DFT results

Calculations on tetragonal Y$_{2}$BiPS$_{2}$ [P-4m2, #115] with r²SCAN yield a ρ of 5.994 g/cm³, an average nearest-neighbor distance of 2.791 Å, an average distance between Bi and its 4 nearest neighbours of 2.781 Å and an average distance between P and its 4 nearest neighbours of 2.781 Å.
With GGA-PBEsol, we obtain for monoclinic Cu$_{8}$Ti$_{2}$Pt [C2/m, #12] a net magnetic moment μ of 0.1 μB per atom.
Calculations on a neutral Pd monovacancy (V$_\text{Pd}$) (site 7 of 7) in orthorhombic Pt$_{3}$Pd$_{13}$ [Amm2, #38] (supercell size: 32 atoms, chemical potential limit: Pt-rich) with GGA-PBEsol yield a formation energy E$_{f}$ of 1.3 eV.
Calculations on Zr replacing W (Zr$_\text{W}$) in tetragonal WZnAl$_{2}$ [I-4m2, #119] (substitution level 1/9) with HSE06 yield a mean density of states in a window of roughly ±0.4 eV centred on E$_{F}$ of 0.183 states/eV per atom.
With GGA-PBEsol, we obtain for a neutral O interstitial defect (O$_\text{i}$) in tetragonal TiNbV [P4/nmm, #129] (periodic cell with 24 atoms) a mean density of states in a window of roughly ±0.4 eV centred on E$_{F}$ of 1.333 states/eV per atom.
With r²SCAN, we obtain for a tetragonal CaMgLa$_{2}$(1 1 0) slab [P4/mmm, #123] (d$_{slab}$ = 14.1 Å) a work function Φ of 2.9 eV.
With r²SCAN, we obtain for a tetragonal Sc$_{2}$InAlN$_{4}$(1 1 0) slab [P4mm, #99] (d$_{slab}$ = 6.7 Å) a surface energy of 1.0 J/m².
With mBEEF, we obtain for a trigonal CdGeTeO$_{6}$(11-20) slab [P312, #149] (d$_{slab}$ = 10.1 Å) (remark: doubtful: it includes the strain energy of another functional's geometry) a surface energy of 1.3 J/m².